Simulation summary

We ran r²SCAN+U on CoFeVO5 [C2/c] and found that its atomic volume is 12.1 Å^3/atom.
We ran r²SCAN on SrAl3Ge2 [P2/m] and found that its total magnetic moment per atom is 0.00 Bohr magnetons per atom.
When monoclinic Ca₃WInAs₅ [Cm] is calculated with r²SCAN, the mass density is 5.25 g/cm³, the decomposition energy ΔE_d (compound minus competing phases) is 115 meV atom⁻¹, the cohesive energy (E_coh) is 3.86 eV atom⁻¹ and the electronic DOS g(E_F) is 0.13 per eV per atom.
When rhombohedral copper(I) ferrite [R3̄] is calculated with HSE, the calculated E_g (direct) is 2.34 eV, the mass density is 4.02 g/cm³ and the decomposition energy ΔE_d (compound minus competing phases) is 121 meV atom⁻¹. When CuFeO2 (delafossite, R-3m) is measured, the density is 5.52 g/cm³ (synthetic).
We ran r²SCAN on LiMgGaAlPbBi [P-1] and found that its heat of formation is -0.20 eV atom⁻¹.
We ran r²SCAN+rVV10 on YC [I4/mmm] and found that its mass density is 4.77 g/cm³, its decomposition energy ΔE_d (compound minus competing phases) is 296 meV atom⁻¹, its cohesive energy (E_coh) is 6.21 eV atom⁻¹ and its electronic DOS g(E_F) is 0.37 per eV per atom.
We ran r²SCAN on the orthorhombic YFeC₂ (100) surface [Amm2] and found that its surface formation energy is 1.81 J/m².
When monoclinic MgCoPdO₃ [P2/m] is calculated with r²SCAN+U, the heat of formation is -1.65 eV atom⁻¹.